| compound | space group | case | method | remark | result |
|---|---|---|---|---|---|
| baddeleyite (zirconia) | - | Ti_{Zr}-v_{O} complex, charge -1, spin 1/2, on the O site with 3 Zr at a mean 2.09 Å, about C1 symmetry, nucleus: O with 3 Zr at 2.12 to 2.26 Å and 1 Ti at 2.18 Å, 2.18 Å from the atom with the most spin | r2SCAN on HSE06 geometries | - | local spin population from Voronoi analysis 0.019 electrons |
| solid Ba2(C9H19N4)4 (C9H19N4 has SMILES CC(=CC(C)=NN(C)C)[N-]N(C)C) | - | P-1 molecular crystal with 1 formula unit in the primitive unit cell | r2SCAN-D4//rev-vdW-DF2 | the same calculation in rev-vdW-DF2 missed its lab check on differences between like compounds; melting and decomposition are ignored; this method overstates metal-organics' vapor pressures, on average over tenfold; a very soft mode may overstate the entropy and pressure | log₁₀(P_sat/Pa) at 25 °C -8.5; log₁₀(P_sat/Pa) at 175 °C 1.6; log₁₀(P_sat/Pa) at 225 °C 3.5; log₁₀(P_sat/Pa) at 275 °C 5.1; T_sub at a vapor pressure of 1 Torr 462 K |
| reaction Hf(N(CH3)2)3(NH2)(Cp)* → Hf(HN(CH3)2)(N(CH3)2)2Cp(NH)* on Hf/N-terminated HfN(100) | - | - | optB88-vdW//rev-vdW-DF2 | this method puts whole depositions too far uphill | ΔE of reaction with adsorbates at infinite separation 0.03 eV |
| (0001) face of bare titanium | - | ordered monolayer of the phosphonic acid C4H11O3P (R-PO(OH)2 → RPO3H* + ½ H2, R = butyl) | optB88-vdW on rev-vdW-DF2 geometries | not checked against measurements; r2SCAN+rVV10's magnetism here may be an artefact; a small difference, which magnifies errors; at one density or more, without spin, though the layer may be magnetic | grafting energy per additional molecule between grafting densities of 3.85 and 4.49 nm⁻² (negative = favourable) -4.7 eV |
| Br-terminated Ge(100)-(2×1) (one Br per dimer atom) | - | etch step (*Ge)GeBr3 + Cl2(g) → *GeCl + GeBr3Cl(g) (Cl2 breaking the last Ge-Ge back bond; once the site has reacted with 2 Br2), A_cell = 1.28 nm² | r2SCAN+rVV10 | includes the strain of a crowded layer; may include the relief of strain in an etched pit | Δμ per cell along the outward normal (final minus initial surface, any gaseous product removed) 0.10 e Å |
| fluorine substituting for oxygen in amorphous indium gallium oxide with In:Ga = 1:5 | - | - | r2SCAN | a learned potential made the glass; not checked against measurements | standard deviation over sites of the Fermi level, counted upwards from the conduction band minimum, at which the ion takes two electrons and parts into a neutral O vacancy and a distant ion (charge +1) 0.23 eV |
| hexagonal indium nitride | - | Cd_{In} center | r2SCAN with HSE06 band edges | a further charge may be stable; this method missed its lab check | highest stable charge state 0.00 e; lowest charge state that is stable -1 e |
| hafnium silicate (HfSiO4) | I41/amd | B_{Si}-P_{Si} complex, charge +1, spin 1/2, about Cs symmetry, nucleus: O with 1 B at 1.62 Å and 2 Hf at 2.32 to 2.36 Å, with the most spin | DD-PBE0 on HSE06 geometries | - | isotropic ¹⁷O HFCC -56.1 MHz; anisotropic ¹⁷O hyperfine coupling constant b (A∥ = a + 2b) -130 MHz; CQ(¹⁷O) -13.8 MHz; local spin population from Voronoi analysis 0.877 electrons |
| a single Pt adatom on Ir(111) under 3% of biaxial tension | - | - | r2SCAN+rVV10 | - | dTS(ad–Ir), shortest, lowest-barrier hop 2.47 angstrom; saddle-point height over the outermost atom of the clean surface, lowest-energy hopping path 1.93 angstrom; q_Bader at the saddle point of the easiest hop -0.18 e; magnitude of the Hirshfeld atomic spin population N↑ − N↓ of the adatom at the easiest hop's saddle point 0.00 μB |
| zinc-blende SiGe | - | Sn_{Ge}-H_{i} complex, an ordered alloy, charge 0, spin 1/2, about C3v symmetry, nucleus: Si with 4 Ge at 2.40 to 2.41 Å and 1 H at 2.53 Å, 5.93 Å from the atom with the most spin, mean of 3 alike | PBEsol on HSE06 geometries | this charge is never the stable one; sensitive to the k-mesh | local spin population from Voronoi analysis 0.019 electrons |
| aqueous [MoO(C6H4O2)(C6H5O2)2] | - | octahedral, singlet, ligand bound by 4 phenolic O and 1 phenolic OH, protonated at coordinated phenolic O and phenolic O; ligand, in any protonation state: catecholate | ωB97M-V/SMD//B3LYP-D4 with 12 explicit outer waters | - | intrinsic atomic orbital charge summed over the explicit outer waters -0.04 e |
| V2AlC | P63/mmc | Cl migration by the interstitial mechanism, in the fastest direction, within the (001) plane | RPBE + harmonic transition-state theory on rescaled r2SCAN geometries and vibrations | not checked against measurements; one saddle of the network is mostly a move of host atoms, with an assumed prefactor; most of the impurity would be trapped at vacancies, so a measured diffusivity would be lower | log₁₀[D(100 °C)/(m² s⁻¹)] -28.9; log₁₀[D(400 °C)/(m² s⁻¹)] -18.7; log₁₀[D(800 °C)/(m² s⁻¹)] -14.0; apparent activation energy of the diffusion coefficient at 400 °C 1.68 eV; log10 of the diffusion pre-exponential factor D0 (m²/s) at 400 °C -6.1 |
| baddeleyite-type hafnium oxide | - | Ca_{Hf}-N_{O} complex, charge +2, spin 1/2, on the O site with 3 Hf at a mean 2.08 Å, about C1 symmetry, nucleus: Ca with 6 O at 2.11 to 2.32 Å and 1 N at 2.49 Å, part of the defect, 2.49 Å from the atom with the most spin | DD-PBE0 on HSE06 geometries | the isotropic part lacks core polarization | A_iso(⁴³Ca) -1.43 MHz; anisotropic ⁴³Ca hyperfine constant b (A∥ = a + 2b) -0.33 MHz |
| β-silicon nitride | P63/m | Mg_{Si}-Si_{N} complex, charge -2, spin 1/2, on the N site with 3 Si at a mean 1.74 Å, about Cs symmetry, nucleus: Si with 4 N at 1.69 to 1.74 Å, 4.14 Å from the atom with the most spin, mean of 2 alike | r2SCAN on HSE06 geometries | - | local spin population from Voronoi analysis 0.010 electrons |
| N2 adsorbed on CH2CHCHCH2-precovered Ru(0001) with 2.0 CH2CHCHCH2 per nm² | - | slab cell with a surface area of 1.02 nm² | rev-vdW-DF2 | - | adsorbate net charge from Bader charge analysis -0.34 e; Δφ on adsorption 0.26 eV; ω_max of the adsorbate (harmonic) 2055 1/cm |
| cubic yttrium oxide | - | Cu_{Y} center, charge +2, spin 1, on the Y site with 6 O at a mean 2.28 Å, about C1 symmetry, nucleus: Cu with 4 O at 1.85 to 1.90 Å, part of the defect, 3.05 Å from the atom with the most spin | HSE06 | a lower, rearranged state exists | local spin population from Voronoi analysis -0.003 electrons; Np↑ − Np↓ in the atom's PAW sphere -0.001 electrons; d-orbital spin population in the atom's PAW sphere 0.002 electrons |